First-principles data

Within r2SCAN+rVV10, TiRuTe [#216] is found to have a shear modulus of 60 GPa and a Young's modulus of 161 GPa.